Computed values

According to DFT (PBEsol), the B<sub>N</sub> defect (site 2 of 3) in Hf<sub>3</sub>CN<sub>2</sub> in P2/m (on 1 of 8 sublattice sites) has an electronic density of states near the Fermi level (within about 0.4 eV) of 0.229 states/eV per atom.

According to DFT (PBEsol), a neutral N vacancy (next to 4 Hf and 2 Ti) in HfTi2N3 in I4/mmm (30-atom cell) has an electronic density of states near the Fermi level (within about 0.4 eV) of 0.393 states/eV per atom.

According to PBE+D3(BJ), the Mo<sub>V</sub> defect in SbVS<sub>4</sub> in P-6m2 (on 1 of 4 sublattice sites) (remark: doubtful) has an electronic density of states near the Fermi level (within about 0.4 eV) of 0.524 states/eV per atom, a spin polarization P close to the Fermi level of -2.03 %, a total spin magnetic moment of the cell of 0.318 μ_B and a maximum site-projected spin moment of 0.108 μ_B.

According to PBE+D3(BJ), the Sb<sub>Sn</sub> defect in SnMoS<sub>2</sub>Se<sub>2</sub> in P3m1 (on 1 of 4 sublattice sites) has an electronic density of states near the Fermi level (within about 0.4 eV) of 0.229 states/eV per atom.

At the DFT (LDA) level, the neutral Va<sub>Si</sub> defect in Ta<sub>2</sub>Si in I4/mcm (24 atoms/cell) shows an electronic density of states near the Fermi level (within about 0.4 eV) of 0.674 states/eV per atom.

According to revPBE, the neutral C<sub>i</sub> defect in ZrTaN<sub>2</sub> in P-6m2 (36 atoms/cell) has an electronic density of states near the Fermi level (within about 0.4 eV) of 0.338 states/eV per atom.

At the DFT (PBEsol) level, SrPd<sub>5</sub> in P6/mmm shows an electronic density of states near the Fermi level (within about 0.4 eV) of 0.838 states/eV per atom.

According to revPBE, Pt3Al in P4/mbm has an electronic density of states near the Fermi level (within about 0.4 eV) of 0.543 states/eV per atom.

According to revPBE, Ta<sub>2</sub>WPtGe<sub>4</sub> in Pm has an electronic density of states near the Fermi level (within about 0.4 eV) of 0.627 states/eV per atom.

At the DFT (r2SCAN) level, the neutral N<sub>i</sub> defect in LiBC<sub>5</sub> in Amm2 (28 atoms/cell) shows an electronic density of states near the Fermi level (within about 0.4 eV) of 0.100 states/eV per atom.

According to DFT (r2SCAN), ordered Hf<sub>0.25</sub>Zr<sub>0.75</sub>N in Imm2 has an electronic density of states near the Fermi level (within about 0.4 eV) of 0.249 states/eV per atom.

According to DFT (r2SCAN), the Ca<sub>Sr</sub> defect in SrAg<sub>2</sub>Ga in R-3m (x_Ca = 12.5%) has an electronic density of states near the Fermi level (within about 0.4 eV) of 0.442 states/eV per atom.

At the PBEsol+SOC level, fluorite-type Al2Cu in Fm-3m shows an electronic density of states near the Fermi level (within about 0.4 eV) of 0.273 states/eV per atom.

According to optB88-vdW, the neutral Va<sub>Se</sub> defect (site 2 of 4) in TaMo<sub>3</sub>S<sub>4</sub>Se<sub>4</sub> in P3m1 (36 atoms/cell) has an electronic density of states near the Fermi level (within about 0.4 eV) of 0.249 states/eV per atom.

According to r2SCAN+rVV10, ordered NbWS<sub>0.5</sub>Se<sub>3.5</sub> in Pm (remark: doubtful) has an electronic density of states near the Fermi level (within about 0.4 eV) of 0.350 states/eV per atom.

At the DFT (LDA) level, Ag3Ir in Pm-3m shows an electronic density of states near the Fermi level (within about 0.4 eV) of 0.747 states/eV per atom.

According to DFT (PBE), a sheet of Bi3Se4 has an electronic density of states near the Fermi level (within about 0.4 eV) of 0.332 states/eV per atom.

At the DFT (LDA) level, the Br<sub>Te</sub> defect (next to 3 Mo) in ZrMoTe<sub>4</sub> in P-6m2 (x_Br = 25%) (remark: doubtful) shows an electronic density of states near the Fermi level (within about 0.4 eV) of 0.947 states/eV per atom.

At the DFT (r2SCAN) level, the Zn<sub>Pt</sub> defect in face-centered cubic Pt (on 1 of 27 sublattice sites) shows an electronic density of states near the Fermi level (within about 0.4 eV) of 1.299 states/eV per atom.

At the BLYP level, the Pt<sub>Ni</sub> defect (next to 4 Co, 6 Cu and 2 Ni) in CoNiCu<sub>2</sub> in Cm (x_Pt = 25%) shows an electronic density of states near the Fermi level (within about 0.4 eV) of 0.989 states/eV per atom, a spin polarization P close to the Fermi level of -61.66 %, a total spin magnetic moment of the cell of 7.839 μ_B and a maximum site-projected spin moment of 1.637 μ_B.

According to RPBE, the Cd<sub>Cu</sub> defect in CaCuP in P6<sub>3</sub>/mmc (x_Cd = 25%) has an electronic density of states near the Fermi level (within about 0.4 eV) of 0.248 states/eV per atom.

At the DFT (PBEsol) level, Cd substituting for Al in Ta3AlC2 in P63/mmc (25% Cd) shows an electronic density of states near the Fermi level (within about 0.4 eV) of 0.282 states/eV per atom.

At the DFT (r2SCAN) level, the As<sub>In</sub> defect (site 2 of 2) in AuSn<sub>2</sub>In<sub>2</sub> in C222 (x_As = 8.33%) shows an electronic density of states near the Fermi level (within about 0.4 eV) of 0.389 states/eV per atom.

According to DFT (r2SCAN), the Cu<sub>Pt</sub> defect in L11 PtPd in R-3m (on 1 of 16 sublattice sites) (remark: doubtful) has an electronic density of states near the Fermi level (within about 0.4 eV) of 1.479 states/eV per atom.

According to DFT (PBE), the H<sub>O</sub> defect in CoNiO<sub>2</sub> in R-3m (on 1 of 14 sublattice sites) has an electronic density of states near the Fermi level (within about 0.4 eV) of 0.644 states/eV per atom, a spin polarization P close to the Fermi level of -69.06 %, a total spin magnetic moment of the cell of 6.087 μ_B and a maximum site-projected spin moment of 2.339 μ_B.

At the PW91 level, the Pd<sub>Ag</sub> defect in Li<sub>2</sub>AgSn in F-43m (on 1 of 8 sublattice sites) shows an electronic density of states near the Fermi level (within about 0.4 eV) of 0.269 states/eV per atom.

According to r2SCAN+D3(BJ)-ATM, the neutral Va<sub>Zr</sub> defect (site 1 of 4) in ordered Hf<sub>0.125</sub>Zr<sub>0.875</sub>N in C2/m (32 atoms/cell) has an electronic density of states near the Fermi level (within about 0.4 eV) of 0.264 states/eV per atom.

At the rSCAN level, the neutral Va<sub>N</sub> defect (site 3 of 3) in B<sub>5</sub>N<sub>3</sub>As<sub>2</sub> in R3m (40 atoms/cell) shows an electronic density of states near the Fermi level (within about 0.4 eV) of 0.048 states/eV per atom.

According to r2SCAN+rVV10, Hf<sub>2</sub>TiCN<sub>2</sub> in P3m1 has an electronic density of states near the Fermi level (within about 0.4 eV) of 0.277 states/eV per atom.

At the DFT (r2SCAN) level, Ge substituting for Sb in MgAgSb in F-43m (1 in 8) shows an electronic density of states near the Fermi level (within about 0.4 eV) of 0.133 states/eV per atom.

According to DFT (PBEsol), ZrTiNbN<sub>3</sub> in I4mm has an electronic density of states near the Fermi level (within about 0.4 eV) of 0.409 states/eV per atom.

At the DFT (PBE) level, L10 AuCu in P4/mmm shows an electronic density of states near the Fermi level (within about 0.4 eV) of 0.301 states/eV per atom.